First-principles data

When CdMg$_{2}$Se$_{4}$Zn [Cm] is calculated with MACE-MPA-0 (machine-learned potential), the arithmetic mean of the Voigt and Reuss shear moduli is 17.45 GPa and the isotropic Young's modulus in the Voigt–Reuss–Hill (VRH) scheme is 46.43 GPa.